Task: estimate the PET-OMAD-S (machine-learned potential) result for Ca<sub>2</sub>ZnNSb (P4/mmm).
Answer: Hill shear modulus 54.38 GPa, polycrystalline Young's modulus (Hill) 130.2 GPa, C<sub>11</sub> 138.9 GPa, C<sub>12</sub> 16.86 GPa, C<sub>13</sub> 46.14 GPa and C<sub>33</sub> 156.4 GPa

Q: What does r2SCAN give for As replacing P (next to 3 Ru and 6 Zr) in ZrRuP (P31m) (1 out of 9) (remark: doubtful: the average over energy may be far from the value at the Fermi level itself, and can even change the other way)?
A: The density of states within about 0.4 eV of the Fermi energy is 0.482 states/eV per atom.